DFT results

La2Ti2O7 in C2/m, (110) surface, 5.8 Å film by vdW-DF2 -> electron affinity 3.07 eV
(010)-oriented Ag2GeTe3 surface in Cmc2_1, no. 36, film thickness 3.8 Å by PBEsol -> electron affinity 4.03 eV
MgZn3O4 in P21/m, (010) surface, 7.5 Å film by HSE06 -> electron affinity 3.83 eV
(001)-oriented rock-salt strontium polonide surface, film thickness 16.9 Å by HSE06 -> electron affinity 2.39 eV
CdInPSe, slab model of the (11-20) surface, about 8 Å thick, orientation given in the ordered crystal's axes, with arsenic in place of the outermost phosphorus by r2SCAN -> electron affinity 3.92 eV
ZrSn2Se6 in R-3, no. 148, nanosheet, 3L by r2SCAN -> electron affinity 5.78 eV
(100)-oriented Cd4ZnS5 surface in Imm2, no. 44, film thickness 8.1 Å by BEEF-vdW -> electron affinity 4.45 eV
AgGaO2 in Pna21, (100) surface, 13.6 Å film by r²SCAN+rVV10 -> electron affinity 5.28 eV
(101)-oriented scheelite lanthanum niobate surface, film thickness 9.7 Å by HSE12s -> electron affinity 0.94 eV
(11-20)-oriented Cd4ZnSe2Te3 surface in R3m, no. 160, film thickness 4.4 Å by AM05 -> electron affinity 3.26 eV
(110)-oriented Fr3FeF6 surface in Fm-3m, no. 225, film thickness 6.8 Å by sX-LDA -> electron affinity 1.69 eV
(100)-oriented CsRbSb2S4 surface in C2, no. 5, film thickness 19.7 Å by vdW-DF-C09 -> electron affinity 2.52 eV
(010)-oriented LuYO4 surface in Cm, no. 8, film thickness 9.1 Å by r²SCAN+D3(BJ)-ATM -> electron affinity 1.16 eV
(001)-oriented CsVSe2 surface in C2/c, no. 15, film thickness 8.0 Å by LDA -> electron affinity 3.53 eV
(100)-oriented SnHg3S4 surface in I-42m, no. 121, film thickness 6.0 Å by optB88-vdW -> electron affinity 3.95 eV
(100)-oriented disodium cyanamide surface in C2/m, no. 12, film thickness 9.5 Å by r2SCAN -> electron affinity 1.37 eV
(100)-oriented famatinite-type InGa3N4 surface, film thickness 4.6 Å by PBEsol -> electron affinity 4.13 eV
magnesium tungstate in C2/c, no. 15, nanosheet, 2L by r²SCAN+D3(BJ) -> electron affinity 4.46 eV
(11-20)-oriented BaCaAu2As2 surface in P-3m1, no. 164, film thickness 4.5 Å by MS1 -> electron affinity 2.81 eV
K5HBr4 in I4/mmm, (100) surface, 9.2 Å film by HSE06 -> electron affinity 1.29 eV
(001)-oriented CsC2N5 surface in C2/c, no. 15, film thickness 6.0 Å by HSE06 -> electron affinity 1.37 eV
In2AsSb in I-42d, (110) surface, 13.4 Å film by r2SCAN -> electron affinity 4.09 eV
Sr2FeO3 in Immm, (010) surface, 7.6 Å film by r²SCAN+rVV10 -> electron affinity 1.74 eV
(11-20)-oriented Y2ScN3 surface in P-3m1, no. 164, film thickness 8.4 Å by r²SCAN+SOC -> electron affinity 2.39 eV
(100)-oriented In3Ga2PSb4 surface in Imm2, no. 44, film thickness 6.6 Å by HSE06 -> electron affinity 4.39 eV
(11-20)-oriented Pb4SnSeTe4 surface in R-3m, no. 166, film thickness 9.0 Å by LDA -> electron affinity 4.13 eV
(100)-oriented CdHg2Zn2Se5 surface in I-4m2, no. 119, film thickness 6.3 Å by r2SCAN -> electron affinity 4.23 eV
(010)-oriented PbCdSn2Te4 surface in C2/m, no. 12, film thickness 11.1 Å by r2SCAN -> electron affinity 4.07 eV
(110)-oriented BeCdO2 surface in I-42d, no. 122, film thickness 4.9 Å by optB86b-vdW -> electron affinity 4.02 eV
Li2RuSnO6 in Pnn2, (100) surface, 4.9 Å film by vdW-DF -> electron affinity 5.35 eV
Ag2TeS in Cmc21, (100) surface, 8.9 Å film by LDA -> electron affinity 4.22 eV
CdSbI in P2_1/m, no. 11, nanosheet, 1 layer thick by HISS+SOC -> electron affinity 4.58 eV